{"formula": "Ga7As5Sb2", "sg": "#160", "xc": "DFT-PBEsol", "energy of formation [eV per atom]": -0.23}